{"formula": "rutile SnO2", "sg": "P42/mnm", "case": "interstitial O, net spin 1 μB at charge +1 and 0 μB at charge 0", "xc": "HISS", "remark": "such barriers missed their lab check, and real ones can be far lower", "electron capture barrier Eb (classical, CCD, initial charge state q = +1) [eV]": 0.07, "Marcus electron-capture barrier, q = +1 [eV]": 0.08, "ΔEb for hole capture, q = 0 (classical, from potential energy curves along the configuration coordinate) [eV]": 0.00, "hole capture barrier from Marcus theory (initial charge state 0) [eV]": 0.01}
{"formula": "HZO", "sg": "Pc, no. 7", "case": "nearest-neighbor Hᵢ–Y(Zr) pair, net spin 1 μB at charge -1 and 0 μB at charge -2, in a metastable form at charge -1", "xc": "HSE06 hybrid DFT", "remark": "one charge is never the lowest (negative U); the host also self-traps holes; such barriers missed their lab check, and real ones can be far lower", "ΔEb for hole capture, q = -2 (classical, from potential energy curves along the configuration coordinate) [eV]": 0.13, "hole capture barrier from Marcus theory (initial charge state -2) [eV]": 0.01}
{"formula": "hexagonal La2O3", "sg": "P-3m1", "case": "N on O's site, net spin 0 μB at charge +7 and 1 μB at charge +6, in a metastable form at charge +7", "xc": "DD-r2SCAN", "remark": "it has rearranged away from the named sites; a lower electronic state was found; one charge is never the lowest (negative U); an unsure charge correction; the host also self-traps holes; such barriers missed their lab check, and real ones can be far lower", "ΔEb for hole capture, q = +6 (classical, from potential energy curves along the configuration coordinate) [eV]": 0.26, "hole capture barrier from Marcus theory (initial charge state +6) [eV]": 0.22}
{"formula": "zinc-blende silicon carbide", "case": "vanadium-for-Si substitution, net spin 1 μB at charge 0 and 2 μB at charge -1", "xc": "HISS", "remark": "such barriers missed their lab check, and real ones can be far lower", "electron capture barrier Eb (classical, CCD, initial charge state q = 0) [eV]": 0.03, "Marcus electron-capture barrier, q = 0 [eV]": 0.03, "hole capture barrier from Marcus theory (initial charge state -1) [eV]": 1.70}
{"formula": "diamond cubic silicon", "case": "nearest-neighbor Siᵢ–Ge(Si) pair, net spin 1 μB at charge +1 and 0 μB at charge 0, in a metastable form at charge 0", "xc": "HSE06 hybrid DFT", "remark": "one charge is never the lowest (negative U); it has rearranged away from the named sites; the carrier changes its orbital on the way; one vibration describes it poorly; from an extrapolated curve; such barriers missed their lab check, and real ones can be far lower", "electron capture barrier Eb (classical, CCD, initial charge state q = +1) [eV]": 0.14, "ΔEb for hole capture, q = 0 (classical, from potential energy curves along the configuration coordinate) [eV]": 0.01}
{"formula": "beta-Ga2O3", "sg": "C2/m", "case": "Bi on Ga's site, on the Ga site with 6 O neighbours at a mean 2.00 Å, net spin 0 μB at charge +2 and 1 μB at charge +1", "xc": "DD-r2SCAN", "remark": "from an extrapolated curve; such barriers missed their lab check, and real ones can be far lower", "electron capture barrier Eb (classical, CCD, initial charge state q = +2) [eV]": 0.48}
{"formula": "monoclinic zirconium dioxide", "case": "Au(Zr) center, net spin 0 μB at charge -1 and 1 μB at charge -2", "xc": "HSE06 hybrid DFT", "remark": "such barriers missed their lab check, and real ones can be far lower", "electron capture barrier Eb (classical, CCD, initial charge state q = -1) [eV]": 0.09, "Marcus electron-capture barrier, q = -1 [eV]": 0.08}
{"formula": "corundum (aluminum oxide)", "case": "nearest-neighbor V(O)–C(Al) pair, net spin 0 μB at charge +3 and 1 μB at charge +2, in a metastable form at charge +2", "xc": "HISS", "remark": "it has rearranged away from the named sites; one charge is never the lowest (negative U); an unsure charge correction; from an extrapolated curve; such barriers missed their lab check, and real ones can be far lower", "electron capture barrier Eb (classical, CCD, initial charge state q = +3) [eV]": 1.28}
{"formula": "cubic zinc sulphide", "case": "Hᵢ center, net spin 1 μB at charge 0 and 0 μB at charge -1", "xc": "r2SCAN meta-GGA", "remark": "one charge is never the lowest (negative U); such barriers missed their lab check, and real ones can be far lower", "electron capture barrier Eb (classical, CCD, initial charge state q = 0) [eV]": 0.18, "Marcus electron-capture barrier, q = 0 [eV]": 0.12, "hole capture barrier from Marcus theory (initial charge state -1) [eV]": 0.05}
{"formula": "wurtzite zinc oxide", "case": "Pt(Zn) center, net spin 0 μB at charge 0 and 1 μB at charge -1, in a metastable form at charge 0", "xc": "DD-r2SCAN", "remark": "a lower electronic state was found; such barriers missed their lab check, and real ones can be far lower", "electron capture barrier Eb (classical, CCD, initial charge state q = 0) [eV]": 0.02, "Marcus electron-capture barrier, q = 0 [eV]": 0.01, "ΔEb for hole capture, q = -1 (classical, from potential energy curves along the configuration coordinate) [eV]": 1.28, "hole capture barrier from Marcus theory (initial charge state -1) [eV]": 0.67}
{"formula": "rutile GeO2", "sg": "P42/mnm", "case": "Cd on Ge's site, net spin 1 μB at charge -1 and 0 μB at charge -2", "xc": "HISS", "remark": "such barriers missed their lab check, and real ones can be far lower", "electron capture barrier Eb (classical, CCD, initial charge state q = -1) [eV]": 1.44, "Marcus electron-capture barrier, q = -1 [eV]": 1.80, "hole capture barrier from Marcus theory (initial charge state -2) [eV]": 0.24}
{"formula": "wurtzite gallium nitride", "case": "nearest-neighbor Li(Ga)–Ge(Ga) pair, net spin 1 μB at charge 0 and 0 μB at charge -1", "xc": "HSE06 hybrid DFT", "remark": "the carrier changes its orbital on the way; such barriers missed their lab check, and real ones can be far lower", "electron capture barrier Eb (classical, CCD, initial charge state q = 0) [eV]": 0.79, "Marcus electron-capture barrier, q = 0 [eV]": 1.06, "hole capture barrier from Marcus theory (initial charge state -1) [eV]": 0.00}
{"formula": "carbon", "sg": "Fd3̄m, no. 227", "case": "nearest-neighbor Hᵢ–B(C) pair, net spin 0 μB at charge 0 and 1 μB at charge -1", "xc": "DD-r2SCAN", "remark": "the pair isn't bound at some charges; one vibration describes it poorly; such barriers missed their lab check, and real ones can be far lower", "electron capture barrier Eb (classical, CCD, initial charge state q = 0) [eV]": 1.70}
{"formula": "monoclinic hafnia", "sg": "P2₁/c, no. 14", "case": "nearest-neighbor Hᵢ–Nb(Hf) pair, net spin 1 μB at charge +1 and 0 μB at charge 0, in a metastable form at charge +1", "xc": "HSE06 hybrid DFT", "remark": "a lower electronic state was found; one vibration describes it poorly; the host also self-traps holes; such barriers missed their lab check, and real ones can be far lower", "ΔEb for hole capture, q = 0 (classical, from potential energy curves along the configuration coordinate) [eV]": 0.21, "hole capture barrier from Marcus theory (initial charge state 0) [eV]": 0.08}
{"formula": "IGZO", "sg": "P2/m, no. 10", "case": "nearest-neighbor V(Ga)–W(In) pair, with its cations ordered, on the In site with 6 O neighbours at a mean 2.19 Å, net spin 0 μB at charge 0 and 1 μB at charge -1, in a metastable form at charge 0", "xc": "HISS", "remark": "the same atoms are lower as another defect; such barriers missed their lab check, and real ones can be far lower", "electron capture barrier Eb (classical, CCD, initial charge state q = 0) [eV]": 0.03, "Marcus electron-capture barrier, q = 0 [eV]": 0.03, "ΔEb for hole capture, q = -1 (classical, from potential energy curves along the configuration coordinate) [eV]": 1.07, "hole capture barrier from Marcus theory (initial charge state -1) [eV]": 0.81}
{"formula": "anatase TiO2", "sg": "I41/amd", "case": "Ge on Ti's site, net spin 1 μB at charge +1 and 0 μB at charge 0", "xc": "r2SCAN meta-GGA", "remark": "one charge would lose its carrier to a band; such barriers missed their lab check, and real ones can be far lower", "electron capture barrier Eb (classical, CCD, initial charge state q = +1) [eV]": 0.41}